First-principles data

## scandium digermanide (space group No. 63)
PET-OMAD-S (machine-learned potential) results
remark: without LO-TO splitting
maximum zone-center phonon frequency (no LO-TO splitting): 271 cm⁻¹

## ZrCdIn₂ (space group No. 123)
MACE-MPA-0 (machine-learned potential) results
lowest optical phonon frequency at Γ (imaginary shown as negative): 97.31 cm⁻¹

## Ta₂Nb₂NiPd (space group No. 99)
HISS results
density of states within about 0.4 eV of the Fermi energy: 0.609 states/eV per atom
mixing energy relative to TaNbPd and TaNbNi in the P4/nmm structure: 5.438 meV/atom

## ScPtP (space group No. 187)
DFT (PBEsol) results
C13: 89.59 GPa
C33: 134.9 GPa
C44: 56.02 GPa
Poisson's ratio (Voigt–Reuss–Hill average): 0.356
longitudinal acoustic velocity (polycrystalline average): 4.766 km s⁻¹
vt (polycrystal): 2.252 km s⁻¹

## LaInCu2O4 (space group P-3m1), on the lattice of LaYCu2O4
GW (G0W0@r2SCAN) results
calculated band-gap energy: 1.26 eV

## Pb₄SSe₂Te (space group No. 10), -0.8% isotropic strain within the (001) plane
DFT (PBEsol) results
remark: without LO-TO splitting
maximum zone-center phonon frequency (no LO-TO splitting): 165 cm⁻¹

## Hf₂Nb₂C₃N (space group No. 47)
PET-OMAD-S (machine-learned potential) results
bulk elastic modulus: 255 GPa

## PbSc₂RuO₆ (space group No. 146), +2% (0001) biaxial strain, out-of-plane dimension fixed
HSE06 hybrid DFT results
largest atomic spin magnetic moment: 1.354 Bohr magnetons
strain energy: 11.63 meV/atom
half-trace of the in-plane stress tensor (compression negative): 7.059 GPa

## Cs₂BrClF₄ (space group No. 10)
r2SCAN meta-GGA results
average nearest-neighbor distance around Cl (CN = 2): 1.872 Å
average nearest-neighbor distance around Br (CN = 2): 1.971 Å

## SrYAuS₃ (space group No. 63)
HSEsol results
calculated direct gap Eg,dir: 2.487 eV

## Mn₂FePb (space group No. 216)
HSE03 results
remark: not the ground state
volume per atom: 18.7 Å³/atom

## In₄Ga₃N₂As₅ (space group No. 160)
r2SCAN meta-GGA results
density of states within about 0.4 eV of the Fermi energy: 0.122 states/eV per atom

## SrSnSe₂ (space group No. 166)
DFT (PBEsol) results
calculated band-gap energy: 0.95 eV

## MgAg₂SiTe₄ (space group No. 121), -1% isotropic strain within the (100) plane
r2SCAN meta-GGA results
volume per atom: 31.1 Å³/atom

## Y₂CN₂O₂ (space group No. 164), [11-20], [1-100] shear strain component = +6.75%
DFT (PBEsol) results
static dielectric constant ε0: 11.6

## TaPO (space group P21/c)
SevenNet-0 (machine-learned potential) results
lowest optical phonon frequency at Γ (imaginary shown as negative): -72.64 cm⁻¹